Calculated properties

Task: estimate the r2SCAN+rVV10 result for RuTeSe (space group Pmn21).
Answer: E_f -0.45 eV atom⁻¹

Q: What does DFT-PBE give for V_N⁰ (site 3 of 4) in Ge2SiN4 (space group R3m) (supercell of 28 atoms)?
A: The mean outward NN displacement Δr around the defect is -0.007 Å and the maximum host-atom displacement is 0.168 Å.